Simulation summary

the transition state of the gas-phase abstraction Ti(N(CH3)2)4 + CH3 → Ti(CH3NCH2)(N(CH3)2)3 + CH4, doublet path | ωB97X-D3(BJ) | distance between the C and H atoms of the bond being broken: 1.26 Å | MBO(C–H) for the breaking bond: 0.62 | distance between the C and H atoms of the bond being made: 1.48 Å | Mayer's bond order for the nascent carbon-hydrogen bond: 0.42
Cu3Al (space group Pmmn), 0.2 at.% excess Cu, with the a axis shorter than b | r²SCAN + transition-state theory with r²SCAN vibrations (remark: this method missed its lab check on diffusion in compounds; leaves out a mechanism that could be faster; a lower path may exist) | diffusion activation energy Q in the c direction at 300 °C for net transport of entire formula units (not tracer diffusion): 2.56 eV | log10 of the mass-transport (not tracer) diffusion coefficient of whole formula units in cm²/s at 100 °C along the c axis: -32.0 | log10 of the mass-transport (not tracer) diffusion coefficient of whole formula units in cm²/s at 300 °C along the c axis: -21.5 | log10 of the mass-transport (not tracer) diffusion coefficient of whole formula units in cm²/s at 400 °C along the c axis: -18.2 | D0 for net transport of whole formula units (not tracer), ∥ c: 9 cm²/s | pressure-derived activation volume Va of the formula-unit mass-transport diffusivity (non-tracer), along [001]: 0.96 atomic volumes
elementary step Si₃H₈* + * → SiH₃SiHSiH₃* + H* on NbSi₂(101̄2) with Si termination | RPBE//rev-vdW-DF2 (remark: it probably has a faster way to split) | intrinsic activation energy of the surface step, from the adsorbed reactant: 0.20 eV | transition-state energy relative to the gas-phase reactant: 0.04 eV
diamond cubic Si (space group Fd-3m), vacancy of Si next to interstitial O, net spin 1 μB at charge +1 and 0 μB at charge 0 | HISS (remark: a lower electronic state was found; from an extrapolated curve; such values missed their lab check) | reorganization energy in charge state +1, from the optimized geometry of charge state 0: 0.80 eV
amorphous InGaZnO_x (In/Ga/Zn molar ratio 2/3/1), 12 non-hydroxyl O atoms (those within 4 Å of the defect) at interstitial H (charge -1; as a hydroxyl; nearest metals Ga at 2.5 Å, In at 2.5 Å, Ga at 2.6 Å, Ga at 3.0 Å and Ga at 3.0 Å) | DFT (r2SCAN) (remark: not checked against measurements; a learned potential made the glass; it may ionize in a larger cell; metals trap two of the electrons, and in HSE06 such forms are almost never as stable as charge +1; without the cell's charged background, about 0.2 eV higher per unit of positive charge) | site-averaged initial-state O 1s CLBE shift relative to the same sites without the defect: -0.10 eV
clean (0001) surface of ruthenium, surface Ru atom (bonded to 9 Ru, and to Si of the adsorbate; level with the adsorbate-free surface's top heavy atom) beside reacted SiMe3(OEt) (split into C4H11OSi (on Ru) and CH3 (on Ru)), coverage 0.99 × 10¹⁴ cm⁻² | r²SCAN on r²SCAN+rVV10 geometries (remark: other products may be lower) | ground-state partial charge on Ru from Bader analysis: -0.33 e | Bader charge on Ru in the core-hole state, including the charge of the hole: -0.61 e
substrate-free Hf₀.₅Zr₀.₅O₂ film with a thickness of 4 cation layers, cut parallel to the (110) plane of the polar Pca21 crystal, clean slab, c as the polar axis, Hf layers alternating with Zr layers | r²SCAN+rVV10 (remark: the same calculation in HSE06 missed its lab check; the k-mesh can miss a band edge) | bulk-referenced ionization potential (average of the two surfaces): 6.17 eV
the gas-phase dissociative ionization e⁻ + SiCl3(NEtMe) → SiCl3 + NEtMe⁺ (rearranged) + 2 e⁻ | PBE0-D3(BJ)//ωB97X-D3(BJ) (remark: not checked against measurements) | 0 K thermochemical limit for the reaction: 9.20 eV
amorphous InGaZnO_x (In/Ga/Zn molar ratio 3/1/2), O atom (bonded to 3 In and 2 Zn at 2.01 to 2.53 Å), quenched structure 6, no defects | HSE06 on r²SCAN geometries (remark: such values missed their lab check; a learned potential made the glass; the sign means little, as η is near 1) | ¹⁷O QCC (C_Q): -2.44 MHz
Mo((CH3)3CN)2(HN(CH3)2)(N(CH3)2)N adsorbed on Mo/N-terminated β-Mo2N(001) | optB88-vdW//rev-vdW-DF2 (remark: the same calculation in rev-vdW-DF2 missed its lab check) | E_f (vs. Mo(s), CH₄(g), NH₃(g), H₂(g)): 5.11 eV
a-Al₂O₃ with an OH site density of 7.2 sites/nm², diethyl disulfide adsorbed, A = 1.11 nm² per cell | transition-state theory on HSE06-D3(BJ)//r²SCAN+rVV10 (remark: not checked against measurements; one patch of a glass that a learned potential made; the slab has a lower form) | activation energy for molecular desorption from the Arrhenius equation at 250 °C: 1.11 eV | decadic logarithm of the molecular desorption rate constant in s⁻¹ at 150 °C: 4.1 | decadic logarithm of the molecular desorption rate constant in s⁻¹ at 250 °C: 6.6 | decadic logarithm of the molecular desorption rate constant in s⁻¹ at 350 °C: 8.3 | decadic logarithm of the molecular desorption rate constant in s⁻¹ at 450 °C: 9.5
P42/nmc tetragonal Hf₀.₅Zr₀.₅O₂, Sr on 3.12% of cation sites, compensating O vacancies on 1.56% of O sites, in-plane cell vectors of the polar phase's (111) plane scaled by -3% biaxial strain, own orientation of lowest energy, one special quasi-random Zr₁₆Hf₁₅SrO₆₃ cell | DFT-PBEsol (remark: not checked against measurements; the tetragonal cell is distorted, and is tetragonal only on average) | shortest axis of the pseudocubic unit cell: 5.113 Å | middle pseudocubic lattice parameter: 5.122 Å | max(apc, bpc, cpc): 5.249 Å